Computed values

1. gaseous BMe2(OMe)⁺, doublet, cation of: methoxydimethylborane: ωB97X-D3(BJ) shortest B-C distance (center to ligand) 1.593 Å, longest B-C distance (center to ligand) 1.736 Å, B-O distance 1.278 Å, C-B-C angle 107 degrees, smallest C-B-O angle 120 degrees, largest C-B-O angle 133 degrees
2. gaseous B(CF3)3⁺, doublet, rearranged, cation of: tris(trifluoromethyl)borane: ωB97X-D3(BJ) (remark: the ion is at best metastable) shortest B-C distance 1.627 Å